Calculated properties

Calculations on MnFe2Ni3 intermetallic in Pmma (-0.75% uniaxial strain along [001]) with DFT-PBE yield a lattice parameter along the a axis of 5.096 Å, a unit-cell edge length b of 2.561 Å, a unit-cell parameter c of 10.64 Å, a crystallographic density D_x of 8.198 g/cm3, a mean NN distance of 2.525 Å and a shortest bond length from Mn to its first coordination sphere of 2.539 Å.
Calculations on the strontium yttrium cobalt oxide SrY2CoO5 in Immm (-2.4% biaxial strain in the (001) plane) with DFT-PBEsol yield a lattice parameter along the a axis of 3.537 Å, a unit-cell edge length b of 5.492 Å, a unit-cell parameter c of 11.47 Å, a crystallographic density D_x of 6.027 g/cm3, a mean NN distance of 2.154 Å and a shortest bond length from O to its first coordination sphere of 1.768 Å.
Calculations on AlGa3Sb3As in Amm2 (+2.4% biaxial strain in the (001) plane) with DFT-PBE yield a lattice parameter along the a axis of 4.415 Å, a unit-cell edge length b of 8.847 Å, a unit-cell parameter c of 11.92 Å, a crystallographic density D_x of 4.824 g/cm3, a mean NN distance of 2.620 Å and a shortest bond length from Sb to its first coordination sphere of 2.663 Å.
Calculations on La8Te in P-62m (+1.5% biaxial strain in the (11-20) plane) with DFT-PBEsol yield a lattice parameter along the a axis of 9.656 Å, a unit-cell parameter c of 3.886 Å, a crystallographic density D_x of 6.654 g/cm3, a mean NN distance of 3.378 Å, a shortest bond length from Te to its first coordination sphere of 3.225 Å and a maximum distance from Te to its first-shell neighbors of 3.886 Å.